First-principles data

Formula; Symmetry; Case; Theory; Remark; Result
cesium peroxide (CsO); Immm, orthorhombic; oxygen-site nitrogen, 1 in every 16 substituted; r²SCAN; -; "net spin magnetic moment per cell 1 Bohr magnetons; largest atomic spin magnetic moment 0.488 Bohr magnetons"
W2IrPt; Pmm2; -; GGA-PBE; -; density of states N(E) averaged over approximately EF ± 0.4 eV 0.561 states/eV per atom
SrCu2O2; Fddd; Ba substituting for Sr, 1 in 6; MACE-MPA-0 (machine-learned potential); -; energy of substitution 0.33 eV
Mg₃H₄O₅; P3̄m1, trigonal; neutral vacant magnesium site (site 2 of 2), 48-atom simulation cell; HSE; -; "calculated max. energy gap near EF 4.622 eV; calculated E_LUMO − E_HOMO 0.000 eV; net spin magnetic moment per cell 2 Bohr magnetons; largest atomic spin magnetic moment 0.301 Bohr magnetons"
pyrite-type silicon diarsenide; -; arsenic-site selenium, 1 in every 16 substituted; PBE+D3(BJ); doubtful: it includes the strain energy of another functional's geometry; energy of substitution -0.10 eV
Pd₄V₃TiSi₄; Pm, monoclinic; -; GGA-PBEsol; -; mean separation ⟨d⟩ between palladium and its 4 closest neighbors 2.405 angstrom
zirconium disilicide (ZrSi₂); Cmcm, orthorhombic; (001) slab, 11.0 Å slab; GGA-PBEsol; -; surface energy σ 1.71 J/m²
PdNa₂C₂; P3̄m1, trigonal; carbon-site boron, with 25% boron and -1.2% equibiaxial strain parallel to (0001) in the ordered crystal's frame; GGA-PBEsol; -; "length of lattice vector a 4.405 angstrom; unit cell dimension c 5.309 angstrom; average distance from the impurity site to its closest neighbour 1.411 angstrom; volumetric strain based on volume per atom 1.589 %"